Calculated properties

In2AlScO6 in Cm, #8 by LDA (remark: doubtful: the cell and its end members may not have kept one structure) → energy of mixing from ScAl3O6 and ScIn3O6 in the Cm structure 55.19 meV/atom